* amorphous InGaZnO4 quenched at 3 K/ps, In atom (neighbours O at 2.15, 2.20, 2.27, 2.28, 2.32 and 2.42 Å; nearest metal Zn at 3.16 Å; 2.58 Å from the defect) at an O vacancy (charge +1; the missing O was bonded to 3 In and 1 Zn; nearest metals In at 2.1 Å, Zn at 2.2 Å, In at 2.6 Å, In at 3.1 Å and In at 3.3 Å): DFT-r2SCAN (remark: not checked against measurements; a learned potential made the glass; it may ionize in a larger cell; this method's Ga and In couplings were 30 to 70% too small in two measured radicals; the isotropic part lacks core polarization; this form is never the stable one in HSE06) isotropic ¹¹⁵In hyperfine coupling 534 MHz, principal ¹¹⁵In hyperfine value (smallest in size) 528 MHz, principal ¹¹⁵In hyperfine value (middle in size) 529 MHz, principal ¹¹⁵In hyperfine value (largest in size) 546 MHz